Calculated properties

PBE predicts that La2Y2ScAl3O12 (space group P-4) (remark: doubtful: it includes the strain energy of another functional's geometry) has a ΔE_mix vs. I4̄2m LaYAl₂O₆ and I4̄2m LaYSc₂O₆ of 6.935 meV atom⁻¹.